Computed values

clean (110) surface of molybdenum, Cl atom (bonded to Al, and to Mo of the surface) of intact adsorbed AlMeCl2, coverage 0.89 per nm²; PBEsol ΔSCF on r2SCAN+rVV10 geometries (remark: its lab check passed, but had no case like this; at best metastable, as a reacted form is lower); binding energy of the Cl 2p3/2 photoemission line (zero at the Fermi level, calibrated using one measured line) 198.95 eV
gaseous PtBr2(CO), name: dibromo(carbonyl)platinum; binary-encounter-Bethe (BEB) theory on G0W0 levels//ωB97X-D3(BJ) (remark: not checked against measurements); total electron ionization (EI) cross-section maximum 17.4 Å²; electron energy at the ionization cross section maximum 70 eV
diamond (carbon), substitutional B atom paired with the H interstitial (B_{C}–Hᵢ), net spin 1 μB at charge -1 and 0 μB at charge -2; DFT-r2SCAN (remark: the pair isn't bound at some charges; one charge would lose its carrier to a band; this method missed its lab check); ε(-/2-) − Ev 4.42 eV; Ec − ε(-/2-) -0.06 eV
sphalerite (zinc sulphide), antisite S on the Zn sublattice (SZn), charge +1, Cs but nearly C2v symmetry, local vibrational mode: the 3rd highest of 3, mostly of atoms other than the defect's S, in a phonon gap; DFT-r2SCAN (remark: its lab check passed, but had no case like this); harmonic frequency shift Δω for ³⁴S relative to ³²S at the defect's sulfur site -0.6 cm^-1
a Ga vacancy near the interface of pseudomorphic Al0.25Ga0.75N on GaN(0001), 4.2 Å into the Al0.25Ga0.75N from interface 1, the Ga face, (0001), of GaN against Al0.25Ga0.75N, at a site bonded to 4 N, Fermi level at the VBM of GaN, against α-Ga; DFT-r2SCAN (remark: one site in one model; the defect moves or rebonds away from this site; not checked against measurements); defect formation energy in charge state +2 7.73 eV
ZB indium phosphide, Si atom occupying an In lattice site paired with the P vacancy (SiIn–VP), charge +1, spin 1/2, about Cs symmetry, nucleus: P with 4 In at 2.54 to 2.59 Å, 6.62 Å from the atom with the most spin, mean of 2 alike; DD-PBE0 on HSE06 geometries (remark: the isotropic part lacks core polarization); ³¹P isotropic hyperfine interaction a_iso 48.4 MHz; anisotropic part of the ³¹P hyperfine tensor, (A∥ − a_iso)/2 5.43 MHz
diamond-cubic Ge (Fd-3m), vacancy of Ge next to a vacancy of Ge, in its lowest form at each charge; HSEsol (remark: the spin is unsure); minimum eigenvalue of the elastic dipole tensor P(q = -2), electron chemical potential at the VBM (positive for a defect that expands the host) -18.1 eV; intermediate principal value of the elastic dipole tensor (positive = expansive) for charge state -2, Fermi level at the VBM -18.1 eV; maximum eigenvalue of the elastic dipole tensor Pij for q = -2 and EF = E_VBM (positive = expansive) -10.6 eV
c-indium(III) oxide, Hg atom occupying an In lattice site (HgIn), on the In site with 6 O neighbours at a mean 2.19 Å, net spin 1 μB at charge 0 and 0 μB at charge -1; DD-r2SCAN (remark: such values missed their lab check); E(q = 0, Req of q = -1) − E(q = 0, Req of q = 0) 0.81 eV; Huang–Rhys factor S for relaxation in charge state 0 from the geometry of charge state -1 19; ħω_eff, charge state q = 0, along the 0/-1 configuration coordinate 36 meV; E(q = -1, Req of q = 0) − E(q = -1, Req of q = -1) 0.94 eV; Huang–Rhys factor S for relaxation in charge state -1 from the geometry of charge state 0 24; ħω_eff, charge state q = -1, along the 0/-1 configuration coordinate 35 meV
reaction Si₂Cl₆* → 2 SiCl₃* on Si-terminated Mo₃Si(110) precovered with 3.0 PF₃ per nm², 1.35 nm² cell; harmonic transition-state theory on RPBE//rev-vdW-DF2 (remark: the layer rearranges into a higher form than its reference, and a lower one may exist; any barrier to entering the layer is left out; only an estimate, as no saddle converged; may be too fast, as any rise to the separated fragments isn't counted); log10 of the reactive uptake coefficient at 300 °C, excluding site blocking by the layer -30.8
the transition state of the gas-phase oxygen transfer Ir(EtCp)(CO) + N2O → IrO(EtCp)(CO) + N2, triplet path; ωB97X-D3(BJ); imaginary-mode wavenumber (magnitude) 342 cm^-1; r_Ir–N (extra reactant–reactant bond) 2.38 Å; Mayer bond order of the extra iridium–nitrogen bond connecting the two reactant fragments 0.33; net charge of the first reactant fragment from Hirshfeld population analysis 0.38 e; Nα − Nβ on the first reactant fragment 1.06
pristine (1̄11) facet of m-ZrO₂, C atom (bonded to 3 H and Si; one of 6 alike) of intact adsorbed SiMe3(NHSiMe3), coverage 0.75 per nm²; PBEsol ΔSCF on r2SCAN+rVV10 geometries (remark: not checked against measurements; at best metastable, as a reacted form is lower); core-level C 1s binding-energy shift (relative to C bonded to 3 H and Si in gaseous SiMe3(NHSiMe3)) -0.02 eV
second transition state in the aqueous oxidation of the Si-Si bond of Si(OH)F-Si on an edge of a ten-atom cage cut from silicon and capped with H, as on a (100) face (a cluster model of silicon) by H2O2 with HCl, 3 further explicit waters, etchant at 1 mol/L, its parts already together, multistep oxidation; at this point: Si-O forms, Si-Si breaks, O-O breaks and 2 H transfers; B3LYP-D4/C-PCM; Si–Si(leaving group) distance 2.466 Å; abs(ν_imag) 259 cm^-1
the gas-phase silylation SiF4 + SiHCl3 → SiCl3SiF3 + HF; ωB97M-V//ωB97X-D3(BJ); Eckart tunnelling correction κ for the highest-energy TS at 100 °C 2.5; Eckart tunnelling correction κ for the highest-energy TS at 200 °C 1.7; Eckart tunnelling correction κ for the highest-energy TS at 300 °C 1.4; Eckart tunnelling correction κ for the highest-energy TS at 400 °C 1.3
CHCHC adsorbate on Ni₂Al₃(101̄1), Al-terminated; rev-vdW-DF2; smallest bond length between C of the adsorbate and Al of the surface 1.96 Å; d_max(C-C) within the adsorbate 1.49 Å; max. C-H bond length (adsorbate) 1.10 Å
HZO (Pc, no. 7), Sc atom occupying a Hf lattice site paired with the O vacancy (ScHf–VO), on the O site with 2 Hf + 1 Zr neighbours at a mean 2.11 Å, net spin 1 μB at charge 0 and 0 μB at charge -1, in a metastable form at charge -1; DFT-r2SCAN; total mass-weighted distortion ΔQ (0/-1) 2.17 amu^½ Å; largest atomic displacement between the 0 and -1 charge states 0.11 Å
intermediate species in the vapor-phase ligand exchange of TaH(CH₃)₃Cl with BH₃ producing TaH₂(CH₃)₃ and BH₂Cl, singlet, with both the old and the new bonds; ωB97X-D3(BJ); S_rel (298 K, 1 bar, separated reactants as zero) -159.1 J/(mol K); r_Ta–B (extra reactant–reactant bond) 2.38 Å; Mayer bond order of the extra tantalum–boron bond connecting the two reactant fragments 0.39; r_Ta–H (extra reactant–reactant bond) 2.18 Å; Mayer bond order of the extra tantalum–hydrogen bond connecting the two reactant fragments 0.22; net charge of the first reactant fragment from Hirshfeld population analysis 0.11 e
non-crystalline Hf₂Si₂O₅N₂, reaction Hf-O + HCl → Hf-Cl + H-O of one molecule with one Hf-O bond, at one 2.33 Å bond picked as typical, with the attacked Hf bonded to 5 O and 3 N, and the leaving O to 1 Si and 2 Hf at angles of 92° and 100° to the bond; rev-vdW-DF2 on r2SCAN+rVV10 geometries (remark: the same calculation in r2SCAN+rVV10 missed its lab check on reaction energies; a learned potential made the glass; other bonds change too; the search is unsure in glasses with a metal; the molecule falls apart with no barrier; includes a lasting rearrangement of the glass); overall reaction energy from the free gas molecule and guest-free glass to the product (negative if downhill) 0.42 eV
MgZn7Se8 (F-43m), Sn on Se's site, an ordered alloy, on the 16e site with 4 Zn neighbours at a mean 2.47 Å; DFT-HSE06 (remark: a charge may not be stable; the host's gap may be too narrow); ε(-/2-) − Ev 2.43 eV; Ec − ε(-/2-) 0.06 eV
bare W(110), surface W atom (bonded to 10 W, and to I of the adsorbate; level with the adsorbate-free surface's top heavy atom; one of 6 alike) beside reacted TiI4 (split into I3Ti (on W) and I (on W)), coverage 0.88 per nm²; r2SCAN on r2SCAN+rVV10 geometries (remark: other products may be lower); Bader effective charge of tungsten in the ground state 0.01 e; Bader charge of W with the core hole (hole charge included) -0.57 e
reactant complex of the gas-phase abstraction Cu(Me-amd) + OH → Cu(CH3NC(CH2)NCH3) + H2O, doublet; Me-amd: N,N'-dimethylacetamidinate; ωB97X-D3(BJ); S_rel (298 K, 1 bar, separated reactants as zero) -134.2 J/(mol K); r_Cu–O (extra reactant–reactant bond) 1.78 Å; Mayer bond order of the extra copper–oxygen bond connecting the two reactant fragments 1.06; net charge of the first reactant fragment from Hirshfeld population analysis 0.37 e; Nα − Nβ on the first reactant fragment 0.84
gas-phase ion-pair formation e⁻ + Nb(iPr)F4 → Nb(iPr)F3⁺ + F⁻ + e⁻; B2GP-PLYP-D3(BJ)//ωB97X-D3(BJ) (remark: not checked against measurements); thermodynamic threshold energy at 0 K 9.13 eV
clean (111) surface of platinum, surface Pt atom (bonded to 9 Pt, and to Si of the adsorbate; 0.1 Å above the adsorbate-free surface's top heavy atom) beside reacted SiHCl3 (split into Cl3Si (on Pt) and H (on Pt)), coverage 0.94 per nm²; PBEsol ΔSCF on r2SCAN+rVV10 geometries (remark: its lab check passed, but had no case like this; other products may be lower); binding energy of the Pt 4f7/2 photoemission line (zero at the Fermi level, calibrated using one measured line) 71.63 eV; Pt 4f7/2 binding energy shift relative to the substrate peak 0.56 eV
amorphous In-Ga-Zn oxide (In:Ga:Zn = 3:2:1), Ga atom (bonded to 4 O; 3.93 Å from the defect) at interstitial H (charge +1; as a hydroxyl; nearest metals Ga at 2.3 Å, Zn at 2.5 Å, Ga at 2.7 Å, In at 2.7 Å and Ga at 3.0 Å); LAK on r2SCAN geometries (remark: such values missed their lab check; a learned potential made the glass); ⁷¹Ga NMR quadrupolar coupling parameter C_Q -18.1 MHz
Nb_Cu defect 3.5 Å beneath the Al-terminated (001) surface of θ-CuAl₂; rev-vdW-DF2 (remark: a whole plane shifted sideways, so it may depend on the slab's size); height of Nb relative to the top atomic plane of the clean surface -3.07 Å; Nb displacement from the ideal lattice site 0.49 Å; shortest Nb–Al distance 2.59 Å; shortest Nb–Cu distance 2.80 Å; net charge on niobium (Bader partitioning) -0.71 e; largest shift in a host atom's position 1.20 Å
the first transition state in the aqueous cleavage of the Si-Si bond of SiH(SiH3)2-SiH3 (a cluster model of silicon) by water, 6 further explicit waters, in pure water, associative path; at this point: Si-O forms and 2 H transfers; B3LYP-D4/C-PCM; Si–Si(leaving group) distance 2.343 Å; abs(ν_imag) 560 cm^-1; Si···O distance for the bond being formed 1.949 Å; forming bond–leaving group bond angle 95 degrees
Si(SiH₃)(OH)₂-SiH₃ + HO₂⁻ reaction in water (Si–Si bond oxidation, silicon cluster model), 4 further explicit waters, etchant at 1 mol/L, multistep oxidation; ωB97M-V/SMD//B3LYP-D4 (remark: this method missed its lab check); ΔE‡_elec(gas) contribution to ΔG‡ (25 °C) 13.7 kJ/mol; continuum solvation term of the activation Gibbs energy ΔG‡ at 25 °C 5.3 kJ/mol; zero-point component ΔE_ZPE of the Gibbs activation energy at 25 °C 3.4 kJ/mol; finite-temperature enthalpy correction to the Gibbs free energy barrier (without ZPVE) at 25 °C -3.6 kJ/mol; entropic contribution (−TΔS‡) to the Gibbs free energy of activation at 25 °C 9.5 kJ/mol
amorphous indium gallium oxide with an atomic In:Ga ratio of 1:2, O atom (neighbours Ga at 1.80 Å (which has 5 O), Ga at 1.89 Å (6 O), In at 2.14 Å (6 O)), defect-free, quenched sample 2, 1 eV broadening, energy scale calibrated to ZnO's measured peak; r2SCAN with a full core hole (remark: such values missed their lab check; a learned potential made the glass); O K-edge onset energy (σ = 0.25 Mb) 532.45 eV; normalized first moment of the O K-edge XAS spectrum over 528–548 eV 539.11 eV; O K-edge XAS peak position (1st of 3 peaks) 534.8 eV; O K-edge absorption peak energy (2nd of 3 peaks) 536.7 eV; photon energy at the 3rd of 3 O K-edge absorption maxima 539.3 eV
bilayer of SnSSe (Se-Sn-S from the bottom) on ZrS₂ in AbC BaC stacking, sites lettered from the bottom, anions in capitals, strained to a common lattice; DFT (LDA) (remark: not checked against measurements); VBM relative to the vacuum level above -6.281 eV; conduction-band minimum (CBM) measured from the upper-surface vacuum level -5.816 eV
hydroxyl-covered β-Ga₂O₃(010) slab with 5.8 terminal and 5.8 bridging OH per nm² of surface, N atom (in C11H25HfN3; bonded to 2 C and Hf) of reacted HfCp(NMe2)3 (turned into C11H25HfN3 (with H2 from the slab, on O)), coverage 0.73 per nm²; HSE06 ΔSCF on r2SCAN+rVV10 geometries (remark: not checked against measurements; other products may be lower); core-level shift of N 1s, referenced to N bonded to 2 C and Hf in isolated HfCp(NMe2)3, mean of 3 such atoms 0.25 eV
the aqueous cleavage of the Si-O bond of Si(C(CH3)3)(CH3)2-OSiH3 (a cluster model of a silylated oxide or low-k film) by water, 3 further explicit waters, in pure water, direct path with no adduct; ωB97M-V/SMD//B3LYP-D4 (remark: this method missed its lab check; the change with temperature is unreliable); free energy of activation ΔG_act (80 °C, max. rise from reactants or any prior minimum) 169.2 kJ/mol; log10 of the reaction rate per bond in 1/s from the Eyring equation for pure water at 80 °C -12.2; free energy of activation ΔG_act (160 °C, max. rise from reactants or any prior minimum) 183.3 kJ/mol; log10 of the reaction rate per bond in 1/s from the Eyring equation for pure water at 160 °C -9.2
wurtzite gallium nitride (P6₃mc, no. 186), Mn atom occupying a Ga lattice site paired with the N vacancy (MnGa–VN), charge +2, spin 3/2, about Cs symmetry, nucleus: N with 1 Mn at 1.91 Å and 3 Ga at 1.98 to 1.99 Å, 1.91 Å from the atom with the most spin; r2SCAN on HSE06 geometries (remark: may be spin-contaminated); ¹⁴N quadrupole coupling constant e²qQ/h 0.95 MHz; Voronoi spin population of the atom -0.048 electrons
amorphous Ga-Zn oxide (Ga:Zn = 2:1), Ga atom (bonded to 5 O; to 4 O without the defect; 2.41 Å from the defect) at interstitial H (charge -1; as a hydroxyl; nearest metals Ga at 2.4 Å, Zn at 2.5 Å, Zn at 3.1 Å, Ga at 3.1 Å and Zn at 3.2 Å); DFT-r2SCAN (remark: such values missed their lab check; a learned potential made the glass; it may ionize in a larger cell; metals trap two of the electrons); ⁷¹Ga NMR quadrupolar coupling parameter C_Q 14.3 MHz; asymmetry parameter of the nuclear quadrupole interaction 0.69